Simulation summary

Calculations on aqueous [Al(HO2)3(H2O)3] (octahedral, singlet, ligand bound by 3 O, protonated at O ×3; ligand, in any protonation state: peroxide) with ωB97M-V/SMD//B3LYP-D4 with 12 explicit outer waters yield an intrinsic atomic orbital charge summed over the explicit outer waters of 0.08 e. With ωB97M-V/SMD//B3LYP-D4 with 12 explicit outer waters, we obtain for the aqueous species Ga(CH₃N₅)(OH)(H₂O)₄²⁺ (octahedral, singlet, ligand bound by 1 ring N, protonated at ring N; ligand, in any protonation state: 5-aminotetrazolate) an intrinsic atomic orbital charge summed over the explicit outer waters of 0.59 e. With ωB97M-V/SMD//B3LYP-D4 with 12 explicit outer waters, we obtain for the [Ga(C₂H₃N₃)₂(H₂O)₄]³⁺ complex in water (octahedral, singlet, ligand bound by 2 ring N, protonated at ring N ×2; ligand, in any protonation state: 1,2,4-triazole) (remark: a structure keeps a stray imaginary mode) an intrinsic atomic orbital charge summed over the explicit outer waters of 0.68 e. With ωB97M-V/SMD//B3LYP-D4 with 12 explicit outer waters, we obtain for aqueous [Cu(NH3)2(OH)(H2O)2]⁺ (square pyramidal, doublet) an intrinsic atomic orbital charge summed over the explicit outer waters of 0.04 e. Calculations on [Co(NH₂OH)(OH)(H₂O)₄]⁺ in aqueous solution (octahedral, quartet, ligand bound by 1 amine N, protonated at O on N; ligand, in any protonation state: hydroxylamine) with ωB97M-V/SMD//B3LYP-D4 with 12 explicit outer waters yield an intrinsic atomic orbital charge summed over the explicit outer waters of 0.25 e. Calculations on [Ga(C₃H₅NO₂S)(H₂O)₃]⁺ in aqueous solution (octahedral, singlet, ligand bound by 1 amine N, 1 carboxyl O and 1 thiol S; ligand, in any protonation state: L-cysteinate) with ωB97M-V/SMD//B3LYP-D4 with 12 explicit outer waters yield an intrinsic atomic orbital charge summed over the explicit outer waters of 0.32 e. With ωB97M-V/SMD//B3LYP-D4 with 12 explicit outer waters, we obtain for aqueous [Zr(HPO4)(OH)2(H2O)3] (pentagonal bipyramidal, singlet, ligand bound by 2 phosphoryl O, protonated at phosphoryl O; ligand, in any protonation state: phosphate) an intrinsic atomic orbital charge summed over the explicit outer waters of 0.09 e. Calculations on the uncharged aqueous species [Fe(C₆H₄O₂)(H₂O)₄] (octahedral, quintet, ligand bound by 2 phenolic O; ligand, in any protonation state: catecholate) with ωB97M-V/SMD//B3LYP-D4 with 12 explicit outer waters yield an intrinsic atomic orbital charge summed over the explicit outer waters of 0.04 e. Calculations on [Cu(CHN₄)(H₂O)₄]⁺ in aqueous solution (square pyramidal, doublet, ligand bound by 1 ring N; ligand, in any protonation state: tetrazolate) with ωB97M-V/SMD//B3LYP-D4 with 12 explicit outer waters yield an intrinsic atomic orbital charge summed over the explicit outer waters of 0.28 e. Calculations on the aqueous [SiF₂(OH)₃]⁻ ion (singlet trigonal-bipyramidal complex) with ωB97M-V/SMD//B3LYP-D4 with 12 explicit outer waters yield an intrinsic atomic orbital charge summed over the explicit outer waters of -0.15 e. Calculations on [WO₃(H₂SiO₄)(H₂O)]²⁻(aq) (octahedral, singlet, ligand bound by 2 O, protonated at O ×2; ligand, in any protonation state: silicate) with ωB97M-V/SMD//B3LYP-D4 with 12 explicit outer waters yield an intrinsic atomic orbital charge summed over the explicit outer waters of -0.53 e. Calculations on the aqueous species La(C₅H₇O₂)(H₂O)₇²⁺ (tricapped trigonal prismatic, singlet, ligand bound by 2 carbonyl O; ligand, in any protonation state: acetylacetonate) with ωB97M-V/SMD//B3LYP-D4 with 12 explicit outer waters yield an intrinsic atomic orbital charge summed over the explicit outer waters of 0.27 e.